| compound | system | functional | remark | zero-point correction to the activation barrier (from the adsorbed state) [eV] | zero-point correction to the transition-state energy (relative to the separated reactants) [eV] | zero-point correction to the adsorption energy before reaction [eV] | zero-point correction to the reaction energy (from the separated reactants to the separated products) [eV] |
|---|---|---|---|---|---|---|---|
| amorphous SiO2 with 4.1 OH per nm² | reaction O-H* + AlCl3 → O-AlCl2* + HCl (first ligand exchange), 1.45 nm² cell | r²SCAN+rVV10 | one patch of a glass that a learned potential made | -0.14 | -0.11 | 0.02 | -0.11 |
| Cl-passivated Si(111) | reaction AsH3(g) + Cl* → AsH2* + HCl(g) (exchange with a surface group; the two bonds swap partners) at a surface Si atom, 1.15 nm² cell | r²SCAN+rVV10 | - | -0.01 | 0.01 | 0.02 | -0.01 |